Calculated properties

crystal  system  theory  remark  result
bare Ru(0001)  surface Ru atom (bonded to H and 9 Ru; level with the adsorbate-free surface's top heavy atom; one of 2 alike) beside reacted SiHCl3 (split into Cl2Si (on Ru), H (on Ru) and Cl (on Ru)), coverage 0.99 per nm²  r²SCAN ΔSCF on r²SCAN+rVV10 geometries  its lab check passed, but had no case like this; other products may be lower  Ru 3d5/2 core-electron binding energy (CEBE) from EF on a scale anchored to one measured line 279.59 eV; XPS chemical shift of Ru 3d5/2 from the substrate component -0.40 eV; initial-state contribution to the Ru 3d5/2 core-level shift relative to the substrate peak -0.31 eV; Ru 3d5/2 final-state shift vs. the substrate line -0.09 eV
reaction Ru(OH)4(g) + e⁻ → Ru(OH)3⁺(g) + OH(g) + 2e⁻  -  B2GP-PLYP-D3(BJ)//ωB97X-D3(BJ)  not checked against measurements  0 K thermochemical limit for the reaction 11.31 eV
isolated neutral Te–Cs atom pair  lowest-energy spin-unrestricted solution found  scalar-relativistic r²SCAN  -  ⟨S²⟩(R = 1.4 Å) 0.75; ⟨S²⟩(R = 1.5 Å) 0.75; ⟨S²⟩(R = 1.6 Å) 0.75; ⟨S²⟩(R = 1.8 Å) 0.75; ⟨S²⟩(R = 2 Å) 0.75; ⟨S²⟩(R = 2.2 Å) 0.75
Ag interstitial in hydrogenated amorphous silicon (a-Si:H, 10 at.% H)  energetically preferred site of each cell, arithmetic mean over cells  PBEsol on r²SCAN geometries  not checked against measurements; a learned potential made the glass  charge-state transition level (+/-) referenced to the VBM 0.45 eV